compound	symmetry	system	method	result
CuAl2VN4 (112)	I-42m, No. 121	-	r²SCAN	E_surf 2.32 J/m2
CuAl2PN4	Pmn21, No. 31	-	a fit to the RPA's screening (on r²SCAN's bands)	screening wave vector 1.43 Å⁻¹
Ti9Ga4B12	P-6m2, No. 187	-	r²SCAN	B0 184 GPa
Ga3AsSe3	Cm, No. 8	-	r²SCAN+rVV10	shear modulus G 29 GPa; Young's modulus 72 GPa
RbLiO (001)	Pnma, No. 62	-	G0W0@r²SCAN, with the vacuum from r²SCAN	IP (G0W0) 3.55 eV; depth of the G0W0 quasiparticle conduction band edge below the vacuum level -1.29 eV
TiFe5Si2	P4/mmm, No. 123	-	r²SCAN	volume 10.9 Å^3/atom
Hg5(SO4)S4	P1, No. 1	-	r²SCAN+rVV10	B0 35 GPa
AlOsNCl6	Pc, No. 7	-	evGW0	calculated electronic band gap 5.14 eV
LuBeAlO4	Pnma	-	HSE	volume 10.1 Å^3/atom
TbCu2Tl	Fm-3m, No. 225	face: (1 0 0)	a learned potential, on slabs that it relaxed and DFT didn't	average surface energy of the equilibrium crystal shape from slabs relaxed with a machine-learned potential rather than DFT 1.48 J/m2; area fraction of the dominant facet family in the Wulff shape (MLIP-relaxed slabs, no DFT relaxation) 25 %; flatness of the Wulff construction from slabs optimized with a machine-learned interatomic potential and not with DFT 1; equilibrium morphology elongation (slabs optimised with an ML potential, not with DFT) 1; sphericity of the equilibrium crystal shape from slabs relaxed with a machine-learning potential rather than DFT 0.99; proportion of the equilibrium habit covered by {100} faces, based on MLP-relaxed slabs without DFT re-relaxation 8 %
Ba4Nd4Cd4HF	I-4	-	r²SCAN+rVV10	mass density 5.89 g cm⁻³; N(EF) 0.692 per eV per atom
MgBe3Te2Se2	Pmn21, No. 31	-	r²SCAN+rVV10	formation energy per atom -0.79 eV atom⁻¹
Cs2CaO2	Ibam	-	r²SCAN+rVV10	volume 24.1 Å^3/atom
chalcopyrite silver aluminium telluride	-	-	a fit to the RPA's screening (on r²SCAN's bands)	screening wave vector 1.16 Å⁻¹
Tm3CuGeS7	P63, No. 173	-	r²SCAN	volume 19.9 Å^3/atom
NaB3C2N2 (0001)	P-6, No. 174	-	r²SCAN	ionization potential 2.70 eV